r2SCAN run on zirconium titanium niobium antimonide Zr2TiNbSb2 [P-4m2, no. 115] finished: atomic volume = 20.8 A^3/atom
r2SCAN+rVV10 run on PoSn [P-3m1, no. 164] finished: atomic volume = 38.6 A^3/atom
r2SCAN run on ThRhH3 [Pm-3m] finished: atomic volume = 10.6 A^3/atom
r2SCAN run on Cs2O11Pb2Si4 [P-1, no. 2] finished: mass density = 4.76 g/cc, cohesive energy of the solid = 5.53 eV per atom